Calculated properties

Calculations on an arsenic dopant on a selenium site (AsSe) (site 3 of 3) in hexagonal NbMo3S2Se6 (P-6m2, #187) (1 out of 18) with GAM yield a density of states within about 0.4 eV of the Fermi level of 0.353 states/eV per atom.

With PBEsol, we obtain for O substituting for F in Fr2CuF6 (Fm-3m) (1 in 24) (remark: doubtful: the cells may differ in a second way, such as a distortion that only some of them made, so their differences needn't come from the stated change) a density of states within about 0.4 eV of the Fermi level of 0.371 states/eV per atom.